According to LDA, the (010) surface of monoclinic aluminum gallium arsenide (AlGaAs2) [Cm, No. 8] (6.0 Å thick film) has a surface energy σ of 0.82 J/m2.
According to r2SCAN+D3(BJ), tetragonal Hg2SeS [P-4m2, No. 115] has a volume of 27.4 Å³/atom.
At the PBEsol+D3(BJ) level, monoclinic GaAl5P2As4 [Cm, No. 8] (remark: doubtful) shows an electron effective mass of 0.32 m_e.
At the MACE-MPA-0+D3(BJ) (machine-learned potential) level, a neutral Sc-on-Y antisite in YSc2N3 [Pmmm] (24-atom cell, from the pure elements) shows a defect formation enthalpy ΔH_f of -0.72 eV.
According to PET-OMat-S (machine-learned potential), WSiC2 [R3m] has a volume of 11.7 Å³/atom.
At the PBEsol level, the As_i[0] defect in monoclinic Nb8As3P5 [Cm, No. 8] (32-atom supercell) shows a DOS near E_F (about ±0.4 eV) of 0.390 states/eV per atom.
According to PW91, a 2D form of 3R-MoSSe (layer count 1) (remark: doubtful) has an electron affinity of 4.36 eV.
According to LDA, the (001) surface of tetragonal copper antimonide (Cu2Sb) [P4/nmm, No. 129] (18.5 Å thick film) has a vacuum work function of 4.75 eV.
At the PBE level, a neutral Se-on-Sb antisite (next to 1 Se and 5 Te) in a sheet of Sb4SeTe5 (20-atom cell, from the pure elements) shows a defect formation enthalpy ΔH_f of 0.96 eV.
At the PBEsol level, the (010) surface of orthorhombic TiSiO4 [Cmmm, No. 65] (6.3 Å thick film) shows a valence band maximum below the vacuum level of 7.79 eV.
At the SevenNet-0 (machine-learned potential) level, rhombohedral scandium indium nitride (Sc3In2N5) [R-3m, No. 166] shows a heat of formation of -1.07 eV per atom.
At the PBE level, a 2D form of SnGeSe2 (remark: doubtful) shows a valence band maximum below the vacuum level of 4.74 eV.
At the PBE level, the (001) surface of rock-salt HfN [Fm-3m] (6.8 Å film) shows a DOS near E_F (about ±0.2 eV) of 0.341 states/eV per atom.
At the r2SCAN level, the (11-20) surface of trigonal HgMg3S2Se2 [P3m1, No. 156] (10.4 Å thick film) shows a theoretical lowest direct band-gap energy E_dir of 2.150 eV.
Experiment gives Si0.5Ge0.5 (alloy, amorphous) an optical gap of 1.43 eV (film, hydrogenated a-Si,Ge:H, about 50 at.% Ge, magnetron sputtered, Tauc plot). At the LDA level, the (11-20) surface of trigonal SiGe [P-3m1, No. 164] (d_slab = 11.9 Å, hydrogen termination) shows a theoretical energy gap of 0.82 eV.
At the LDA level, the Cu_i[0] defect in rhombohedral copper aluminum telluride (CuAlTe2) [R3m, No. 160] (relative to the pure elements, supercell of 28 atoms) (remark: doubtful: it includes the strain energy of another functional's geometry) shows a defect formation enthalpy ΔH_f of 1.02 eV.